Computed values

Within r²SCAN+rVV10 with HSE06 band edges, a film of orthorhombic GdAlO3 (100) on cubic BaSnO3 (110) (remark: 4f levels left out) is found to have a valence band offset ΔE_v (positive if lower in the substrate) of 0.563 eV and a conduction band offset ΔE_c (positive if lower in the substrate) of 4.81 eV. Co3Ni5 in P2/m, #10 was studied in r2SCAN, where its mean atomic volume equals 11 Å³ per atom. Within r²SCAN+rVV10, an orthorhombic SrBi2Ta2O9 (100)/cubic C (100) junction, fit 2 is found to have a shortest interfacial contact distance of 1.23 angstrom. a cubic Li (111)/hexagonal SrAg5 (0001) junction was studied in r²SCAN+rVV10, where its work of separation W_sep equals 1.64 J/m^2, its shortest interfacial contact distance equals 2.56 angstrom and its work function difference (film minus the substrate) equals -1.26 eV. Within r²SCAN+rVV10, a cubic Ir (111)/hexagonal ZrTe (10-11) junction, fit 2 is found to have a shortest interfacial contact distance of 2.53 angstrom and a work function difference (film minus the substrate) of 2.38 eV. V5CuB6 in Amm2, #38 was studied in r2SCAN, where its mass density equals 5.92 g/cm³, its E_hull (compound itself excluded from the hull) equals 129 meV atom⁻¹, its cohesive energy of the solid equals 6.06 eV atom⁻¹ and its Fermi-level density of states equals 0.13 per eV per atom. a cubic LuMg (110)/hexagonal GaN (11-20) junction was studied in r²SCAN+rVV10 (remark: this method failed a lab check: work of separation), where its work of separation W_sep equals 2.56 J/m^2. Within r²SCAN+rVV10, a cubic Rh (100)/hexagonal PtSn (10-10) junction is found to have a work of separation W_sep of 3.21 J/m^2, a shortest interfacial contact distance of 2.56 angstrom and a work function difference (film minus the substrate) of 0.639 eV.